DFT results

Formula & System & Functional & Remark & log10 of the upper-bound first-order rate constant (s⁻¹) in the high-pressure limit at 200 °C & log10 of the upper-bound first-order rate constant (s⁻¹) in the high-pressure limit at 300 °C & log10 of the upper-bound first-order rate constant (s⁻¹) in the high-pressure limit at 400 °C \\
\hline
gas-phase reaction Cu(dmae)2 → Cu(dmae) + dmae & dmae: 2-dimethylaminoethoxo & a collision-limit estimate on PBE0-D3(BJ) & not checked against measurements & -16.6 & -9.9 & -5.3 \\
gas-phase reaction Ti(CH2Ph)Cl3 → TiCl3 + CH2Ph & - & a collision-limit estimate on ωB97M(2)//PBE0-D3(BJ) & not checked against measurements & -1.5 & 2.1 & 4.7 \\
gas-phase reaction SiMe3(NEt2) → SiMe2(NEt2) + Me & - & a collision-limit estimate on r2SCAN-D4//PBE0-D3(BJ) & not checked against measurements & -19.6 & -13.0 & -8.3 \\
gas-phase reaction Ru(acac)2 → Ru(acac) + acac & acac: acetylacetonato & a collision-limit estimate on ωB97M-V//PBE0-D3(BJ) & not checked against measurements; a ground state's spin is unsure & -26.4 & -18.1 & -12.3 \\
gas-phase reaction WO2I2 → WOI2 + O & - & a collision-limit estimate on ωB97M(2)//PBE0-D3(BJ) & not checked against measurements & -57.6 & -44.4 & -35.2 \\
gas-phase reaction [SnI2]2 → 2 SnI2 & - & a collision-limit estimate on r2SCAN-D4//PBE0-D3(BJ) & not checked against measurements & 7.7 & 9.7 & 11.2 \\
gas-phase reaction InH2(tBu) → InH2 + tBu & - & a collision-limit estimate on CCSD(T)//PBE0-D3(BJ) & not checked against measurements & -6.4 & -2.1 & 0.9 \\
gas-phase reaction RuCp2 → RuCp + Cp & - & a collision-limit estimate on CCSD(T)//PBE0-D3(BJ) & not checked against measurements & -45.3 & -33.5 & -25.3 \\